Simulation summary

Pd5Pt4In4 in I4/m | r2SCAN | zz component of the Pt electric-field-gradient tensor in its principal axis system 6.94 ×10²¹ V/m² | platinum electric field gradient (EFG) asymmetry parameter 0.37